Relaxed structures from a DFT study of an O vacancy holding one H in amorphous Sn-Zn oxide (Sn:Zn = 1:1)

They can include metastable forms and reference structures, such as a clean host or a free molecule. Learned potentials proposed many of the starting structures, and made any amorphous part.

A periodic cell (O93Sn31Zn31), relaxed in r2SCAN:
155
Lattice="12.501 0 0 0 12.501 0 0 0 12.501" pbc="T T T"
O 1.331 11.668 0.149
Zn 2.727 0.548 0.28
Zn 5.141 3.154 0.327
O 10.252 3.852 0.334
Zn 1.247 9.661 0.309
O 5.766 1.164 0.362
Zn 10.716 9.351 0.364
O 1.293 7.087 0.683
Zn 4.547 10.64 0.737
O 11.134 0.465 0.765
Sn 11.826 2.559 0.821
O 8.243 5.588 0.776
O 3.381 2.329 0.925
Zn 2.302 3.94 0.879
O 0.406 4.194 1.135
Sn 7.23 12.485 1.114
Sn 8.471 3.552 1.224
O 8.584 1.535 1.326
O 4.521 7.199 1.288
O 2.756 9.436 1.531
O 10.854 6.631 1.641
O 12.052 9.982 1.554
O 6.321 10.681 1.556
Zn 6.404 6.998 1.663
O 7.837 8.323 1.735
Sn 0.238 12.017 1.758
O 3.787 12.178 1.798
O 0.848 1.483 1.861
O 8.814 11.48 1.955
Sn 0.194 5.949 2.086
Sn 2.814 7.493 2.182
O 5.424 3.233 2.349
O 2.37 5.425 2.428
Sn 4.64 1.358 2.494
Sn 9.943 0.618 2.557
O 10.979 2.383 2.694
Zn 9.384 7.4 2.739
Sn 7.657 9.964 2.929
Zn 3.043 10.734 2.944
O 6.474 0.554 2.984
O 8.28 3.838 3.173
O 0.883 7.544 3.2
O 6.316 6.054 3.293
Zn 11.282 9.724 3.376
O 1.419 11.617 3.376
O 11.374 11.869 3.393
Zn 0.363 2.256 3.599
O 11.779 4.999 3.585
O 9.467 9.207 3.687
Sn 6.317 4.192 3.914
Zn 9.839 4.55 4.083
O 3.264 8.067 4.098
Zn 2.878 4.768 4.178
O 3.881 1.202 4.337
O 9.268 0.989 4.388
O 4.294 10.69 4.373
O 9.227 6.437 4.454
O 6.65 8.717 4.477
O 7.699 11.147 4.646
O 1.459 3.433 4.675
Zn 7.294 6.81 4.824
Sn 7.343 0.636 4.902
O 6.438 2.436 4.94
O 4.512 4.361 4.971
O 12.489 9.61 5.003
Sn 0.315 11.73 5.036
Sn 1.282 7.836 5.162
O 0.091 1.241 5.291
Sn 4.709 8.915 5.297
Sn 0.14 4.86 5.361
Zn 8.357 9.569 5.606
O 10.776 3.815 5.674
O 1.972 5.903 5.678
Sn 3.889 12.197 5.707
O 7.083 5.056 5.76
O 12.12 6.813 5.842
Zn 10.525 1.075 5.851
Zn 4.515 2.582 5.891
Zn 10.206 6.896 6.068
O 2.003 11.472 6.168
O 5.848 0.086 6.287
Zn 1.389 2.204 6.544
O 5.102 7.399 6.502
O 2.524 8.62 6.526
O 11.469 11.773 6.55
Zn 7.336 3.25 6.6
O 9.779 8.706 6.636
O 8.185 1.439 6.69
Zn 5.194 5.368 6.69
O 3.238 1.357 6.836
Zn 11.314 9.83 6.794
O 4.53 10.426 6.923
O 0.441 4.006 7.168
O 5.51 3.478 7.345
O 7.394 9.64 7.331
Sn 10.905 3.675 7.678
Zn 1.911 5.397 7.745
Sn 2.135 10.169 7.747
Sn 6.319 11.211 7.705
O 10.672 1.631 7.76
O 10.249 5.678 7.792
Zn 3.928 7.678 8.028
O 0.273 9.581 8.088
O 8.832 3.498 8.209
O 7.833 7.148 8.177
Zn 12.061 0.239 8.313
O 3.855 5.795 8.323
O 0.982 1.624 8.612
Sn 8.889 8.775 8.557
O 7.911 12.024 8.642
Sn 8.705 1.399 8.662
Zn 2.97 1.194 8.819
Sn 8.41 5.407 8.755
O 10.037 10.492 8.783
O 2.467 3.706 8.987
O 2.66 11.684 8.978
O 3.238 9.094 9.092
Zn 5.708 3.089 9.153
O 0.947 6.367 9.188
Zn 11.498 6.297 9.262
O 10.667 8.07 9.39
O 11.549 3.966 9.534
O 6.612 4.867 9.517
O 5.458 11.533 9.463
O 7.053 1.819 9.78
Sn 11.709 9.799 9.862
O 12.394 11.693 9.86
O 4.387 1.89 10.003
Sn 0.786 3.164 10.022
O 9.755 0.636 10.236
Sn 3.478 4.978 10.187
Sn 3.828 10.64 10.242
O 7.95 9.483 10.279
Sn 8.861 11.303 10.363
O 8.874 5.581 10.704
Sn 5.756 0.621 10.835
O 3.117 6.837 10.894
Zn 11.516 0.203 11.246
Sn 1.109 6.852 11.161
O 0.549 8.867 11.161
O 11.77 6.066 11.302
O 1.859 4.455 11.392
O 0.065 1.993 11.505
Sn 6.934 5.255 11.475
O 10.498 10.662 11.453
O 4.874 4.641 11.56
O 7.375 12.002 11.623
O 4.041 12.131 11.573
O 4.488 9.511 11.692
O 6.432 7.131 11.874
Zn 4.528 7.628 11.912
Zn 7.85 8.446 11.945
O 9.675 7.983 12.181
O 7.071 3.451 12.316
Sn 10.085 6.018 12.341

A periodic cell (HO92Sn31Zn31, charge +1), relaxed in r2SCAN:
155
Lattice="12.501 0 0 0 12.501 0 0 0 12.501" pbc="T T T"
O 1.312 11.619 0.122
Zn 5.146 2.977 0.216
Zn 2.703 0.469 0.329
O 10.274 3.929 0.305
Zn 10.599 9.284 0.28
O 5.725 1.026 0.438
Zn 1.229 9.571 0.365
O 1.398 7.076 0.544
O 11.149 0.539 0.737
O 8.09 5.528 0.711
Sn 11.877 2.645 0.782
Zn 4.551 10.404 0.922
O 3.384 2.229 1
O 0.572 4.242 0.986
Sn 8.461 3.51 1.067
O 8.579 1.518 1.289
O 4.614 7.181 1.295
Sn 7.236 12.448 1.259
Zn 2.38 3.757 1.448
O 10.817 6.708 1.508
O 11.98 9.96 1.476
O 2.758 9.394 1.615
O 6.345 10.627 1.648
Zn 6.467 6.904 1.742
Sn 0.214 12.012 1.703
O 0.849 1.519 1.837
O 3.799 12.053 1.824
Sn 0.188 6.037 1.877
O 7.857 8.152 2.036
O 8.866 11.475 1.987
Sn 2.898 7.445 2.188
O 5.433 3.139 2.264
Sn 9.978 0.685 2.52
Sn 4.63 1.251 2.475
O 2.486 5.408 2.499
O 10.996 2.486 2.651
Zn 9.448 7.324 2.86
Sn 7.766 9.905 2.936
O 8.324 3.813 3.034
O 6.489 0.599 3.074
O 0.942 7.56 3.075
Zn 3.039 10.665 3.059
Zn 11.288 9.747 3.3
O 1.419 11.617 3.305
O 11.385 11.913 3.342
O 11.89 5.08 3.409
O 6.422 5.955 3.471
Zn 0.356 2.28 3.602
Sn 6.368 4.028 3.746
O 9.546 9.172 3.758
Zn 9.976 4.427 3.905
O 3.336 8.01 4.106
O 9.263 1.063 4.316
Zn 3.051 4.851 4.284
O 3.994 1.24 4.361
O 9.234 6.275 4.499
O 4.28 10.636 4.49
O 1.571 3.471 4.613
O 7.67 11.094 4.582
O 6.591 8.588 4.812
O 0.008 9.647 4.921
Sn 7.404 0.574 4.955
O 4.717 4.354 4.979
Zn 7.337 6.737 5.017
Sn 1.305 7.925 5.041
Sn 0.343 11.783 4.972
O 6.772 2.544 5.082
O 0.148 1.266 5.242
Sn 0.263 4.945 5.206
O 11.036 3.909 5.47
Sn 4.622 8.856 5.524
O 2.02 6.02 5.597
Zn 8.217 9.566 5.65
Sn 3.919 12.226 5.731
O 12.148 6.883 5.75
Zn 10.366 0.811 5.893
Zn 4.605 2.59 5.942
Zn 10.226 6.901 6.032
O 2 11.58 6.135
O 5.861 0.17 6.335
O 2.517 8.768 6.395
Zn 1.423 2.247 6.464
O 11.481 11.755 6.474
O 9.722 8.723 6.64
O 8.477 0.611 6.726
Zn 7.452 3.51 6.664
H 9.147 3.487 6.679
O 7.291 5.558 6.7
Zn 11.357 9.77 6.661
O 3.294 1.404 6.842
Zn 5.146 5.408 6.888
O 4.871 7.389 6.878
O 4.485 10.553 7.047
O 0.51 4.188 7.129
O 5.55 3.518 7.334
O 7.459 9.964 7.401
Sn 10.896 3.787 7.468
O 10.719 1.725 7.685
Zn 1.646 5.756 7.655
Sn 2.177 10.258 7.686
O 10.046 5.725 7.801
Sn 6.252 11.39 7.882
O 0.272 9.767 8.009
Zn 12.131 0.255 8.182
O 3.505 5.492 8.309
O 0.926 1.717 8.384
Sn 8.89 1.369 8.547
Zn 3.762 7.479 8.486
Sn 8.933 9.069 8.541
Sn 8.111 5.603 8.609
O 8.028 3.15 8.724
Zn 3.042 1.249 8.823
O 9.998 10.826 8.786
O 0.73 6.794 8.966
O 7.827 7.499 9.004
O 2.676 11.772 8.958
Zn 6.05 3.109 9.118
O 3.037 9.121 9.123
O 7.437 0.056 9.173
Zn 11.306 6.438 9.221
O 10.671 8.326 9.335
O 11.467 3.999 9.363
O 6.316 5.068 9.497
O 5.425 11.157 9.677
O 5.086 1.687 9.824
O 2.74 2.937 9.775
Sn 11.787 9.947 9.823
O 12.445 11.835 9.822
Sn 0.689 3.143 9.874
Sn 3.422 4.799 10.217
O 7.93 9.813 10.192
O 9.771 0.795 10.28
Sn 3.598 10.617 10.335
Sn 8.95 11.468 10.495
O 8.744 5.455 10.621
O 3.199 6.83 10.653
O 1.49 4.827 10.845
Sn 5.794 0.275 10.935
Sn 1.083 6.893 10.969
Zn 7.761 8.195 11.142
O 0.591 8.94 11.114
Zn 11.59 0.304 11.225
O 11.641 6.258 11.204
O 0.035 2.075 11.45
Sn 6.825 5.213 11.446
O 10.587 10.721 11.46
O 3.906 12.219 11.496
O 4.753 4.573 11.682
O 6.359 7.108 11.785
O 4.229 9.48 11.793
O 7.474 12.031 11.792
Zn 4.478 7.574 11.894
O 7.069 3.324 12.128
O 9.423 7.999 12.096
Sn 9.951 6.066 12.228

A periodic cell (HO92Sn31Zn31, charge +1), relaxed in HSE06:
155
Lattice="12.501 0 0 0 12.501 0 0 0 12.501" pbc="T T T"
O 1.35 11.659 0.134
Zn 5.157 2.996 0.244
Zn 10.656 9.31 0.234
Zn 2.761 0.471 0.324
O 10.287 3.925 0.292
Zn 1.265 9.62 0.344
O 5.736 1.04 0.416
O 1.381 7.051 0.552
O 11.177 0.56 0.73
O 8.137 5.541 0.697
Sn 11.877 2.653 0.771
Zn 4.609 10.427 0.89
O 3.402 2.218 1.046
O 0.567 4.239 0.996
Sn 8.487 3.542 1.073
Sn 7.264 0.003 1.218
O 8.6 1.554 1.287
O 4.561 7.133 1.298
O 12.035 10.004 1.426
Zn 2.354 3.724 1.501
O 10.824 6.662 1.51
O 2.775 9.379 1.616
O 6.433 10.663 1.576
Sn 0.245 12.052 1.698
O 0.847 1.554 1.843
O 3.851 12.037 1.829
Sn 0.189 6.02 1.892
Zn 6.357 6.949 1.885
O 8.917 11.531 1.9
O 7.774 8.149 2.121
Sn 2.858 7.442 2.193
O 5.453 3.105 2.282
Sn 10.01 0.707 2.495
Sn 4.653 1.231 2.486
O 2.456 5.41 2.525
O 10.996 2.497 2.631
Zn 9.431 7.316 2.832
Sn 7.913 9.973 2.815
O 8.32 3.829 3.031
O 6.518 0.59 3.054
O 0.915 7.567 3.078
Zn 3.056 10.658 3.051
Zn 11.415 9.723 3.252
O 1.437 11.624 3.295
O 11.42 11.943 3.312
O 11.903 5.078 3.428
O 6.409 5.902 3.522
Zn 0.327 2.306 3.611
O 9.645 9.18 3.568
Sn 6.369 3.984 3.762
Zn 9.958 4.471 3.931
O 3.307 7.968 4.119
O 9.265 1.015 4.282
Zn 3.042 4.864 4.316
O 4.02 1.188 4.359
O 9.218 6.305 4.507
O 4.242 10.581 4.531
O 7.692 11.045 4.505
O 1.552 3.48 4.647
Sn 7.42 0.539 4.93
O 0.037 9.652 4.911
O 4.708 4.297 4.962
Sn 1.298 7.916 5.043
O 6.491 8.494 4.972
Sn 0.362 11.784 4.956
O 6.81 2.521 5.088
Zn 7.312 6.696 5.062
O 0.156 1.255 5.228
Sn 0.248 4.954 5.228
O 11.027 3.925 5.481
O 1.994 6.023 5.618
Sn 4.556 8.803 5.58
O 12.141 6.895 5.743
Zn 8.052 9.532 5.658
Sn 3.919 12.192 5.734
Zn 10.377 0.807 5.864
Zn 4.604 2.566 5.948
Zn 10.22 6.933 6.032
O 1.994 11.585 6.146
O 5.88 0.114 6.289
Zn 1.425 2.239 6.445
O 2.491 8.795 6.382
O 11.496 11.758 6.439
O 9.673 8.761 6.596
Zn 11.334 9.793 6.637
O 8.488 0.601 6.686
Zn 7.425 3.491 6.695
H 9.172 3.502 6.743
O 7.292 5.529 6.741
O 3.307 1.371 6.838
Zn 5.129 5.395 6.964
O 4.763 7.347 6.951
O 0.475 4.211 7.14
O 4.464 10.567 7.076
O 5.52 3.508 7.35
O 7.441 9.989 7.427
Sn 10.882 3.788 7.474
O 10.716 1.718 7.661
Zn 1.629 5.74 7.684
Sn 2.166 10.266 7.694
O 10.049 5.737 7.813
Sn 6.231 11.4 7.881
O 0.264 9.782 7.996
Zn 12.131 0.27 8.16
O 0.931 1.737 8.367
O 3.465 5.433 8.376
Sn 8.894 1.346 8.505
Sn 8.931 9.095 8.519
Sn 8.127 5.628 8.618
Zn 3.718 7.439 8.592
O 8.022 3.099 8.705
Zn 3.023 1.253 8.82
O 9.992 10.839 8.759
O 0.736 6.819 8.984
O 7.852 7.519 8.982
O 2.674 11.762 8.977
O 7.439 0.049 9.13
Zn 6.062 3.11 9.131
O 3.016 9.136 9.132
Zn 11.305 6.483 9.209
O 10.666 8.364 9.308
O 11.454 3.96 9.358
O 6.368 5.058 9.506
O 5.443 11.16 9.68
O 5.093 1.673 9.812
Sn 11.788 9.966 9.8
O 12.436 11.845 9.801
O 2.705 2.899 9.861
Sn 0.668 3.13 9.875
O 9.764 0.788 10.236
O 7.956 9.816 10.192
Sn 3.373 4.769 10.268
Sn 3.627 10.613 10.32
Sn 8.95 11.476 10.461
O 8.753 5.489 10.621
O 3.173 6.815 10.677
O 1.443 4.83 10.83
Sn 5.802 0.283 10.923
Sn 1.06 6.899 10.982
Zn 7.79 8.195 11.145
O 0.56 8.944 11.12
Zn 11.572 0.318 11.204
O 11.623 6.284 11.189
O 0.016 2.083 11.446
O 10.585 10.74 11.419
Sn 6.845 5.232 11.453
O 3.95 12.187 11.505
O 4.76 4.559 11.658
O 6.355 7.112 11.743
O 4.215 9.476 11.788
O 7.497 12.09 11.752
Zn 4.481 7.569 11.902
O 9.432 8.013 12.147
O 7.074 3.369 12.164
Sn 9.957 6.077 12.231

A periodic cell (HO92Sn31Zn31, charge +1), relaxed in r2SCAN:
155
Lattice="12.501 0 0 0 12.501 0 0 0 12.501" pbc="T T T"
O 1.289 11.694 0.143
Zn 2.713 0.556 0.271
Zn 5.125 3.142 0.292
O 10.237 3.827 0.346
Zn 1.215 9.693 0.267
O 5.777 1.147 0.361
Zn 10.664 9.334 0.398
O 8.168 5.549 0.744
O 1.235 7.078 0.686
Zn 4.547 10.653 0.734
O 11.12 0.485 0.793
Sn 11.826 2.562 0.83
O 3.38 2.342 0.943
Zn 2.327 4.001 0.891
Sn 8.412 3.512 1.13
Sn 7.239 12.456 1.097
O 0.407 4.187 1.167
O 8.579 1.509 1.322
O 4.482 7.268 1.324
O 2.693 9.459 1.506
O 6.33 10.671 1.537
O 12.013 9.987 1.569
O 10.743 6.59 1.682
Zn 6.357 7.048 1.69
O 0.85 1.472 1.843
O 7.842 8.293 1.822
Sn 0.207 12.002 1.769
O 3.78 12.186 1.777
O 8.815 11.461 1.97
Sn 0.114 5.958 2.069
Sn 2.74 7.518 2.155
O 5.493 3.22 2.308
O 2.367 5.45 2.421
Sn 4.664 1.353 2.469
Sn 9.922 0.595 2.579
O 10.986 2.368 2.731
Zn 9.289 7.296 2.888
Zn 2.995 10.754 2.906
O 6.486 0.535 2.993
Sn 7.632 9.962 2.958
O 8.34 3.835 3.097
O 0.812 7.535 3.192
O 6.307 6.076 3.329
Zn 11.259 9.713 3.399
O 1.403 11.669 3.384
O 11.356 11.878 3.427
Zn 0.674 2.18 3.589
O 11.762 4.973 3.597
Zn 10.13 3.83 3.839
Sn 6.39 4.186 3.837
O 9.448 9.21 3.753
O 3.169 8.131 4.065
Zn 2.956 4.852 4.15
O 3.886 1.256 4.319
O 9.281 1.097 4.411
O 6.442 8.878 4.362
O 4.209 10.77 4.359
O 1.573 3.468 4.671
O 8.942 6.567 4.673
O 7.79 11.188 4.678
Sn 7.36 0.658 4.907
O 6.455 2.459 4.942
O 4.599 4.425 4.942
Zn 6.991 7.067 4.883
O 12.492 9.636 5.022
Sn 1.258 7.868 5.147
Sn 0.319 11.738 5.061
O 0.192 1.265 5.281
Sn 0.212 4.869 5.32
H 8.203 5.379 5.281
Sn 4.588 8.99 5.263
O 7.344 4.941 5.625
Zn 8.554 9.653 5.617
O 10.883 3.58 5.657
O 2.009 5.949 5.662
Sn 3.9 12.248 5.707
Zn 10.644 1.298 5.812
Zn 4.537 2.618 5.825
O 12.123 6.791 5.795
Zn 10.205 6.867 6.086
O 2.015 11.51 6.195
O 5.885 0.085 6.287
O 5.179 7.383 6.353
O 2.571 8.652 6.494
Zn 1.463 2.22 6.564
O 11.492 11.861 6.588
O 8.209 1.578 6.747
Zn 7.302 3.268 6.655
Zn 4.965 5.388 6.699
O 9.865 8.696 6.68
O 3.298 1.398 6.846
Zn 11.296 9.926 6.885
O 4.556 10.426 6.893
O 0.533 4.038 7.14
O 5.488 3.582 7.305
O 7.434 9.57 7.277
Sn 11.072 3.707 7.685
O 10.358 5.593 7.735
Sn 6.359 11.15 7.667
O 10.643 1.725 7.821
Zn 1.879 5.475 7.783
Sn 2.147 10.184 7.752
Zn 4.026 7.742 7.968
O 0.299 9.573 8.099
O 7.943 6.976 8.159
Zn 12.099 0.264 8.339
O 3.801 5.881 8.3
O 1.007 1.659 8.614
Sn 8.897 8.656 8.553
O 7.952 11.984 8.59
Sn 8.724 1.335 8.682
Sn 8.339 5.123 8.676
Zn 2.996 1.19 8.832
O 10.049 10.432 8.778
O 2.522 3.737 9.033
O 2.672 11.698 8.981
Zn 5.676 3.118 9.126
O 3.306 9.117 9.055
O 0.891 6.37 9.207
Zn 11.433 6.26 9.309
O 10.672 8.04 9.432
O 5.489 11.546 9.421
O 11.609 3.954 9.57
O 6.404 4.917 9.558
O 7.071 1.85 9.717
Sn 11.714 9.771 9.874
O 12.391 11.681 9.866
O 4.421 1.902 9.996
Sn 0.849 3.174 10.082
O 9.767 0.583 10.242
Sn 3.522 5.037 10.209
O 7.924 9.449 10.225
Sn 3.866 10.656 10.228
Sn 8.873 11.242 10.339
O 8.809 5.543 10.665
Sn 5.781 0.626 10.818
O 3.091 6.885 10.884
Sn 1.078 6.825 11.169
O 0.549 8.853 11.156
Zn 11.533 0.173 11.273
O 1.861 4.512 11.415
O 11.729 6.05 11.351
O 0.097 1.979 11.53
Sn 6.883 5.288 11.47
O 10.496 10.637 11.463
O 4.046 12.161 11.546
O 7.389 11.998 11.59
O 4.8 4.732 11.701
O 4.494 9.534 11.691
O 6.391 7.163 11.919
Zn 4.489 7.651 11.938
Zn 7.815 8.435 11.896
O 7.036 3.417 12.21
O 9.626 7.982 12.18
Sn 10.008 6.014 12.332

A periodic cell (HO92Sn31Zn31, charge +1), relaxed in HSE06:
155
Lattice="12.501 0 0 0 12.501 0 0 0 12.501" pbc="T T T"
O 1.306 11.707 0.187
Zn 2.759 0.526 0.269
O 5.798 1.134 0.328
Zn 5.124 3.131 0.296
Zn 1.193 9.713 0.308
O 10.23 3.828 0.354
Zn 10.617 9.38 0.399
O 8.172 5.539 0.734
O 1.221 7.07 0.697
Zn 4.583 10.642 0.715
O 11.113 0.497 0.806
Sn 11.809 2.571 0.837
Zn 2.302 3.96 0.91
O 3.393 2.314 0.969
Sn 8.416 3.514 1.134
Sn 7.249 12.458 1.084
O 0.388 4.187 1.187
O 8.576 1.513 1.325
O 4.468 7.254 1.32
O 2.689 9.437 1.518
O 6.357 10.675 1.532
O 11.988 10.027 1.564
O 10.752 6.576 1.689
Zn 6.347 7.049 1.686
Sn 0.201 12.037 1.777
O 3.823 12.17 1.774
O 0.819 1.5 1.857
O 7.823 8.269 1.919
O 8.813 11.474 1.975
Sn 0.119 5.954 2.081
Sn 2.737 7.506 2.16
O 5.492 3.197 2.317
O 2.358 5.451 2.43
Sn 4.675 1.34 2.476
Sn 9.914 0.601 2.579
O 10.962 2.375 2.73
Zn 9.303 7.309 2.898
Zn 2.987 10.763 2.893
O 6.493 0.534 2.976
Sn 7.627 9.968 2.965
O 8.33 3.838 3.089
O 0.821 7.529 3.194
O 6.281 6.043 3.311
Zn 11.265 9.756 3.405
O 1.396 11.684 3.38
O 11.364 11.911 3.429
Zn 0.621 2.211 3.602
O 11.778 4.976 3.609
Zn 10.126 3.848 3.843
Sn 6.381 4.17 3.836
O 9.456 9.241 3.756
O 3.174 8.098 4.07
Zn 2.947 4.854 4.169
O 3.909 1.224 4.316
O 9.273 1.078 4.41
O 6.414 8.888 4.372
O 4.168 10.744 4.377
O 1.554 3.479 4.686
O 8.943 6.572 4.677
O 7.775 11.192 4.66
Zn 7.003 7.075 4.8
Sn 7.356 0.654 4.892
O 6.463 2.448 4.931
O 4.598 4.408 4.944
O 0.015 9.653 5.016
Sn 1.266 7.864 5.137
Sn 0.34 11.75 5.062
O 0.189 1.265 5.288
Sn 0.208 4.883 5.335
H 8.183 5.385 5.277
Sn 4.572 8.976 5.27
O 7.337 4.934 5.604
Zn 8.578 9.673 5.605
O 10.884 3.604 5.667
O 1.996 5.954 5.676
Sn 3.904 12.234 5.703
Zn 10.642 1.29 5.814
Zn 4.558 2.604 5.833
O 12.13 6.806 5.776
Zn 10.208 6.873 6.09
O 2.022 11.515 6.205
O 5.889 0.06 6.267
O 5.142 7.384 6.371
O 2.553 8.668 6.478
Zn 1.465 2.231 6.559
Zn 7.317 3.272 6.646
O 11.515 11.859 6.581
O 8.2 1.565 6.74
Zn 4.973 5.381 6.71
O 9.893 8.714 6.672
O 3.303 1.384 6.831
Zn 11.35 9.915 6.872
O 4.564 10.421 6.889
O 0.521 4.046 7.142
O 5.505 3.578 7.307
O 7.459 9.586 7.257
Sn 6.364 11.141 7.646
Sn 11.068 3.718 7.687
O 10.396 5.608 7.74
Sn 2.162 10.18 7.747
O 10.624 1.746 7.817
Zn 1.873 5.467 7.81
Zn 4.039 7.722 7.989
O 0.32 9.601 8.127
O 7.995 6.988 8.183
Zn 12.106 0.264 8.335
O 3.799 5.866 8.348
Sn 8.928 8.679 8.518
O 1.012 1.656 8.626
O 7.946 11.983 8.571
Sn 8.717 1.328 8.659
Sn 8.373 5.136 8.692
Zn 3.004 1.173 8.816
O 10.056 10.451 8.769
O 2.491 3.745 9.043
O 3.319 9.117 9.046
O 2.686 11.675 8.983
Zn 5.699 3.122 9.131
O 0.895 6.377 9.248
Zn 11.435 6.286 9.315
O 10.68 8.078 9.442
O 5.51 11.529 9.404
O 11.618 3.945 9.562
O 6.468 4.905 9.552
O 7.092 1.838 9.713
Sn 11.709 9.804 9.878
O 12.371 11.7 9.885
O 4.445 1.874 9.97
Sn 0.835 3.157 10.088
O 9.744 0.584 10.217
Sn 3.456 5.027 10.242
O 7.927 9.462 10.158
Sn 3.897 10.648 10.208
Sn 8.865 11.25 10.31
O 8.82 5.559 10.68
Sn 5.8 0.616 10.8
O 3.044 6.856 10.939
Sn 1.039 6.883 11.188
O 0.527 8.884 11.175
Zn 11.492 0.213 11.265
O 1.861 4.42 11.438
O 11.712 6.078 11.363
O 10.461 10.64 11.44
O 0.051 1.994 11.535
Sn 6.892 5.266 11.46
O 4.078 12.139 11.525
O 4.812 4.69 11.638
O 7.398 11.988 11.577
Zn 7.815 8.37 11.736
O 4.487 9.523 11.673
O 6.385 7.133 11.899
Zn 4.479 7.642 11.94
O 7.037 3.425 12.23
O 9.585 7.984 12.235
Sn 10.001 6.024 12.352

A periodic cell (HO92Sn31Zn31, charge +1), relaxed in r2SCAN:
155
Lattice="12.501 0 0 0 12.501 0 0 0 12.501" pbc="T T T"
O 1.245 11.655 0.111
Zn 2.665 0.499 0.212
Zn 5.074 3.132 0.227
O 10.274 3.872 0.341
Zn 1.205 9.637 0.336
O 5.724 1.146 0.431
Zn 10.584 9.393 0.357
O 1.273 7.089 0.692
Zn 4.593 10.623 0.705
O 11.134 0.489 0.807
O 3.323 2.284 0.837
O 8.194 5.592 0.762
Sn 11.836 2.568 0.851
Zn 2.308 3.958 0.894
Sn 7.265 12.496 1.123
Sn 8.496 3.56 1.181
O 0.415 4.197 1.209
O 4.607 7.152 1.328
O 8.596 1.555 1.383
O 2.796 9.387 1.46
O 11.986 9.973 1.546
O 10.792 6.709 1.625
O 6.341 10.713 1.594
Zn 6.477 7.008 1.747
Sn 0.223 11.999 1.769
O 3.729 12.128 1.76
O 0.866 1.454 1.873
O 7.88 8.277 1.924
O 8.837 11.503 2.005
Sn 0.132 5.993 2.06
Sn 2.851 7.458 2.166
O 5.23 3.26 2.258
Sn 4.567 1.318 2.395
O 2.439 5.418 2.405
Sn 9.969 0.639 2.603
O 11.009 2.4 2.748
Zn 9.37 7.386 2.881
Zn 3.087 10.649 2.919
O 6.45 0.651 2.957
Sn 7.663 9.971 2.97
O 8.239 3.868 3.133
O 0.929 7.508 3.209
O 1.444 11.51 3.327
Zn 11.301 9.723 3.385
O 11.402 11.884 3.442
O 6.382 6.086 3.488
Zn 0.463 2.246 3.588
O 11.722 5.093 3.597
Sn 6.224 4.165 3.682
O 9.499 9.251 3.798
Zn 9.817 4.545 4.085
O 3.305 8.118 4.072
Zn 2.913 4.826 4.18
O 3.938 1.221 4.316
O 4.337 10.735 4.352
O 9.301 1.035 4.473
O 6.686 8.771 4.539
O 1.489 3.483 4.643
O 9.132 6.397 4.572
O 7.692 11.232 4.633
Sn 7.318 0.715 4.804
O 6.486 2.594 4.892
O 4.596 4.45 4.964
O 0.054 9.563 5.005
Sn 0.44 11.662 5.027
Zn 7.22 6.83 5.102
Sn 1.354 7.839 5.162
O 0.249 1.191 5.256
Sn 0.153 4.878 5.336
Sn 4.759 8.98 5.3
Zn 8.476 9.655 5.582
Zn 10.781 0.947 5.747
O 10.765 3.877 5.693
O 2.014 5.918 5.689
Sn 3.968 12.208 5.722
Zn 4.4 2.614 5.792
O 12.168 6.816 5.888
Zn 10.255 6.865 6.072
O 2.098 11.423 6.168
O 5.934 0.254 6.285
H 8.983 2.056 6.381
O 5.233 7.405 6.443
O 2.643 8.642 6.51
O 11.574 11.716 6.517
Zn 1.393 2.191 6.607
Zn 7.083 3.393 6.606
O 7.314 5.323 6.641
O 8.124 1.754 6.704
O 9.826 8.666 6.667
O 3.237 1.332 6.831
Zn 5.097 5.382 6.793
Zn 11.395 9.769 6.779
O 4.707 10.52 6.903
O 0.458 4.011 7.143
O 5.291 3.448 7.332
O 7.571 9.859 7.298
O 10.752 1.642 7.581
Sn 10.978 3.656 7.7
Sn 6.489 11.406 7.718
Zn 1.864 5.457 7.772
O 10.12 5.592 7.841
Sn 2.175 10.151 7.77
Zn 4.078 7.729 7.989
O 0.329 9.546 8.097
Zn 12.014 0.258 8.33
O 3.833 5.875 8.329
Sn 8.184 5.557 8.542
O 0.996 1.641 8.637
Sn 8.961 8.92 8.555
O 7.721 7.417 8.68
O 8.025 12.377 8.658
Zn 2.942 1.116 8.829
O 10.127 10.611 8.768
Sn 8.748 1.838 9.025
O 2.461 3.785 8.991
O 2.732 11.636 8.997
Zn 5.539 3.049 9.145
O 3.339 9.079 9.07
O 0.875 6.38 9.207
Zn 11.395 6.286 9.327
O 6.561 4.798 9.448
O 10.691 8.132 9.391
O 5.544 11.605 9.451
O 11.595 3.976 9.555
O 12.473 11.718 9.84
Sn 11.758 9.836 9.869
O 6.924 1.952 9.964
O 4.279 1.845 10.051
Sn 0.831 3.175 10.062
Sn 3.446 5.059 10.196
O 7.951 9.748 10.168
Sn 3.972 10.592 10.21
Sn 8.948 11.487 10.333
O 9.886 0.776 10.367
O 8.841 5.523 10.619
Sn 5.716 0.633 10.893
O 3.09 6.891 10.939
Sn 1.069 6.865 11.169
O 0.567 8.879 11.157
Zn 11.663 0.185 11.302
O 11.707 6.117 11.34
O 1.841 4.508 11.418
Sn 6.944 5.212 11.401
O 10.544 10.714 11.438
O 4.87 4.634 11.5
Zn 7.758 8.4 11.482
O 0.144 2.003 11.558
O 4.055 12.055 11.588
O 7.425 12.111 11.634
O 4.705 9.487 11.651
O 6.43 7.093 11.772
Zn 4.555 7.614 11.949
O 9.517 8.048 12.127
Sn 9.982 6.1 12.31
O 7.03 3.451 12.352
